With DFT (r2SCAN), we obtain for Ag substituting for Cu in La2Cu2Ga in C2/m (1 in 14) a lattice constant a of 7.051 Å, a unit-cell edge length b of 9.206 Å, a c lattice constant of 4.352 Å, an average bond length at the dopant site (10 nearest neighbors) of 3.044 Å and a volume change per atom of 1.341 %. Calculations on barium indium vanadium fluoride (BaInVF<sub>6</sub>) in P3m1 with PBEsol+U yield a largest on-site spin moment of 1.832 Bohr magnetons. With DFT (r2SCAN), we obtain for intermetallic Fe<sub>2</sub>Co in P-3m1 a B<sub>0</sub> of 194 GPa. With OFR2, we obtain for Ti<sub>Si</sub> in 1T-SiTe<sub>2</sub> (1 in every 9 substituted) (remark: doubtful: it includes the strain energy of another functional's geometry) a substitutional energy of -1.95 eV. Calculations on a (010)-oriented surface of strontium copper manganese telluride (SrCuMnTe<sub>3</sub>) in P2<sub>1</sub>/m (thickness t = 4.1 Å) with r²SCAN+rVV10 yield a net magnetization of 0.67 Bohr magnetons per atom. With r²SCAN+D3(BJ)+SOC, we obtain for the (110) intermetallic IrRh<sub>4</sub>Al<sub>5</sub> surface in P4/mmm (thickness t = 8.4 Å) a work function Φ of 4.95 eV. Calculations on intermetallic RhSn in P6<sub>3</sub>/mmc with OFR2 (remark: doubtful: it includes the strain energy of another functional's geometry) yield an E<sub>form</sub> of -0.45 eV per atom. With HSEsol, we obtain for the (010) surface of FrRbO4 in C2/m (8.5 Å film) (remark: doubtful: it includes the strain energy of another functional's geometry) a surface energy γ of 0.07 J m⁻². With DFT (PBEsol), we obtain for Pt substituting for Au (site 1 of 2) in AuCuSn2 in P-1 (1 in 6) a substitutional energy of -0.81 eV. With DFT (r2SCAN), we obtain for a (110)-oriented surface of sodium rhenium fluoride (NaReF<sub>6</sub>) in Fm-3m (thickness t = 8.9 Å) a net magnetization of 0.25 Bohr magnetons per atom. Calculations on intermetallic Ba<sub>5</sub>AgZn<sub>4</sub> in P4/mmm with DFT (PBEsol) (remark: without LO-TO splitting) yield a highest optical phonon frequency at Γ of 106 1/cm. With DFT (PBEsol), we obtain for nickel zinc germanide (Ni<sub>2</sub>Zn<sub>2</sub>Ge) in P-3m1 a stiffness matrix element C33 of 247.8 GPa, a stiffness matrix element C44 of 56.33 GPa, a VRH Poisson's ratio of 0.309, a longitudinal sound velocity v<sub>l</sub> (polycrystalline) of 5.286 km/s, a S-wave velocity of the polycrystalline material of 2.780 km/s and a Debye temperature from elastic constants of 390.4 K. With rVV10, we obtain for a sheet of As2OS2 in P1 (2 layers) an E<sub>vac</sub> − E<sub>CBM</sub> of 4.22 eV. Calculations on the (111) intermetallic Ti<sub>3</sub>In surface in Pm-3m (thickness t = 4.7 Å) with DFT (r2SCAN) yield a D(E) averaged from about 0.2 eV below to about 0.2 eV above E<sub>F</sub> of 1.920 states/eV per atom. Calculations on a (110) slab of intermetallic TaMn (~13 Å thick, outermost Mn replaced by Ru) with hybrid DFT (HSE06) yield a work function Φ of 5.02 eV. Calculations on Hf<sub>4</sub>C<sub>3</sub>N in P4/mmm with PET-MAD-S 1.6 (machine-learned potential) yield a G<sub>Hill</sub> of 173.1 GPa, an E<sub>Hill</sub> of 412.3 GPa, a stiffness matrix element C11 of 442.8 GPa, a stiffness matrix element C12 of 151.1 GPa, a stiffness matrix element C13 of 77.69 GPa and a stiffness matrix element C33 of 503.5 GPa. With PET-OMat-S (machine-learned potential), we obtain for cobalt thallium oxide (Co<sub>3</sub>Tl<sub>2</sub>O<sub>8</sub>) in C2/m a volume of 11.4 Å³ per atom. Calculations on Na<sub>Nb</sub> in niobium sulfide (NbS) in P3m1 (1 in every 18 substituted) with PBEsol+DMFT yield a largest lasting magnetic moment of any d shell in the paramagnetic regime of 0.113 Bohr magnetons and a maximum instantaneous local moment of a d shell of 1.722 Bohr magnetons. With DFT (PBEsol), we obtain for intermetallic FeCoNi<sub>3</sub> in R3m a D(E) averaged from about 0.2 eV below to about 0.2 eV above E<sub>F</sub> of 1.032 states/eV per atom, a spin polarization around the Fermi energy of -62.90 %, a G<sub>Hill</sub> of 106.9 GPa, an E<sub>Hill</sub> of 276.2 GPa, a stiffness matrix element C11 of 392.8 GPa and a stiffness matrix element C12 of 152.1 GPa. With DFT (LDA), we obtain for the (10-10) surface of LaAu2AgAl2 in P-3m1 (11.5 Å film) a D(E) averaged from about 0.2 eV below to about 0.2 eV above E<sub>F</sub> of 0.597 states/eV per atom. With N12, we obtain for Mo<sub>Mn</sub> in intermetallic TiMnCoSn in F-43m (1 in every 8 substituted) a calculated occupied-unoccupied gap of 0.000 eV. Calculations on Ba<sub>4</sub>Sr<sub>4</sub>Ge<sub>4</sub>AsSe<sub>15</sub> in Cm with hybrid DFT (HSE06) yield a calculated largest gap near E<sub>F</sub> of 1.304 eV, a calculated occupied-unoccupied gap of 0.854 eV and a largest on-site spin moment of 0.393 Bohr magnetons. With DFT (r2SCAN), we obtain for the (100) surface of Ba6CaMg in I4/mmm (15.9 Å film) a surface energy γ of 0.33 J m⁻². Calculations on InAlPSb in P2<sub>1</sub>/m with TASK yield a D(E) averaged from about 0.2 eV below to about 0.2 eV above E<sub>F</sub> of 0.253 states/eV per atom.